Simulation summary

According to LAK on r2SCAN geometries, an In atom (bonded to 4 O; to 5 O without the defect; 3.84 Å from the defect) at an O vacancy with two H 3.9 and 4.1 Å away (charge 0; as two H on metals; the missing O was bonded to 3 Ga; the metals nearest to the vacant site are Ga at 2.1 Å, Ga at 2.1 Å, Ga at 2.8 Å, Ga at 2.9 Å and Ga at 2.9 Å) in non-crystalline In-Ga oxide of metal composition In:Ga = 1:5 (remark: such values missed their lab check, which had only other elements; a learned potential made the glass; includes a lasting rearrangement of the glass) has a quadrupole coupling C_Q of ¹¹⁵In of -88 MHz.
According to DD-PBE0 on HSE06 geometries, the (C$_\text{O}$ + V$_\text{O}$) complex in ferroelectric orthorhombic hafnium oxide (charge +3, spin 1/2, on the O site with 3 Hf at a mean 2.10 Å and the O site with 4 Hf at a mean 2.18 Å, about C1 symmetry, nucleus: O with 1 C at 1.40 Å and 3 Hf at 2.07 to 2.61 Å, 1.4 Å from the atom with the most spin) (remark: the electron may be partly the host's own) has an isotropic ¹⁷O hyperfine coupling a of -11.3 MHz, an axial ¹⁷O hyperfine coupling b (A∥ = a + 2b) of -18.3 MHz, a quadrupole coupling eQVzz/h of ¹⁷O of -7.06 MHz and a net spin on the atom (in its Voronoi cell) of 0.106 electrons.
According to DD-r2SCAN, a C$_\text{O}$ center in rock-salt magnesium oxide (net spin 0 μB at charge +6 and 1 μB at charge +5) (remark: it has rearranged away from the named sites; one charge is never the lowest (negative U); an unsure charge correction; such barriers missed their lab check, and real ones can be far lower) has a classical capture barrier from the configuration-coordinate curves (hole capture at charge +5) of 0.25 eV and a Marcus capture barrier (hole capture at charge +5) of 0.20 eV.
At the harmonic transition-state theory on optB88-vdW//rev-vdW-DF2 level, CH$_{3}$CH$_{2}$I* dissociation to CH$_{2}$CH$_{2}$I* + H* on O/Ru(0001) with 9.8 O atoms/nm² (1.02 nm² cell) (remark: the same calculation in rev-vdW-DF2 missed its lab check on clean surfaces' barriers; the barrier may be too high, as the path starts above the reactants' lowest state) shows a log10 of the forward rate constant in s⁻¹ (200 °C) of -1.4, a log10 of the forward rate constant in s⁻¹ (300 °C) of 0.9, a log10 of the forward rate constant in s⁻¹ (400 °C) of 2.6 and a log10 of the backward rate constant in s⁻¹ (300 °C, per site at unit coverages) of 8.6.
According to harmonic transition-state theory on optB88-vdW//rev-vdW-DF2, the elementary step AlCl3* → AlCl2* + Cl* on NiAl(110) (Al/Ni termination) precovered with 3.7 cyclopentadienyl (Cp) per nm² (A = 1.64 nm²) (remark: the same calculation in rev-vdW-DF2 missed its lab check on clean surfaces' barriers; an adsorbed state may be short-lived; the saddle has no imaginary mode on a rigid slab; may be too fast, as any rise to the separated fragments isn't counted) has a log10 of the forward rate constant in s⁻¹ (200 °C) of -2.1, a log10 of the forward rate constant in s⁻¹ (300 °C) of 0.3 and a log10 of the forward rate constant in s⁻¹ (400 °C) of 2.0.
At the r2SCAN + T-matrix and Boltzmann transport level, Pd on Si's site in 4H-SiC (space group P63mc) (4H polytype, hexagonal (h) Si site, charge +2, no free-carrier scattering, 1e20 defects/cm³, averaged over directions) (remark: this method missed its lab check on dopants that give free carriers; the defect's scattering is probably a little low) shows a lattice thermal conductivity at 300 K (with only the defect's force-constant change) of 259 W/(m K).
At the ωB97M-V/SMD//B3LYP-D4 level, the second transition state in the aqueous cleavage of the B-O bond of B(OH)F-OSi(OH)3 (a cluster model of borosilicate glass) by HF with H3PO4 (3 further explicit waters, etchant at 1 mol/L, its parts already together, associative path; at this point: 2 H transfers) shows a B-O Wiberg bond order (bond to the leaving group) of 0.72, an intrinsic atomic orbital charge on the central B of 1.02 e and an intrinsic atomic orbital charge on the leaving O of -0.90 e.
At the r2SCAN+rVV10 level, the P21/c monoclinic phase of HfO$_{2}$ with Y dopants at 6.25% of cation sites and charge-neutralizing O vacancies at 1.56% of sites (clamped to the polar phase's (001) plane at -2% biaxial strain, in its own lowest orientation, one quasi-random Hf30Y2O63 cell) (remark: not checked against measurements) shows an energy relative to the polar Pca21 film of -22.3 meV per formula unit.
According to r2SCAN+rVV10, one Cl atom on free-standing monolayer h-BN with a single N vacancy (the relaxed defect's two sides differ, and one is called the upper) (remark: the atom probably desorbs more easily than it passes; assumes that the spin changes freely) has a zero-point correction to the barrier to pass through the sheet from where it lands (from above) of 0.02 eV.
At the PBEsol at r2SCAN's lattice level, the (O$_\text{P}$ + P$_\text{In}$) complex in zinc-blende indium phosphide (space group F$\bar{4}$3m) (charge +1, C3v symmetry, local vibrational mode: the 3rd highest of 7 found about its light atoms) (remark: further local modes may be missing) shows a harmonic wavenumber (64-site cell, one k-point) of 366 cm-1.
According to PBEsol, GB diffusion of Al in fcc Ir, Σ9 (221)[1$\bar{1}$0] symmetric tilt boundary (remark: the same calculation in r2SCAN missed its lab check) has an activation energy including any defect formation (along [1-10]) of 2.29 eV, an activation energy including any defect formation (along [11-4]) of 3.13 eV, an activation energy in the easiest direction minus the bulk's of -2.16 eV and an activation energy in the easiest direction minus the bulk's, plus the segregation energy of -2.29 eV.
At the rev-vdW-DF2 level, Al(CH$_{3}$)$_{3}$Cl/Rh(100) shows a shortest bond from adsorbate C to surface Rh of 2.09 Å, a shortest bond from adsorbate Cl to surface Rh of 2.46 Å, a longest Al-C bond length within the adsorbate of 2.47 Å and a Al-Cl bond length within the adsorbate of 2.26 Å.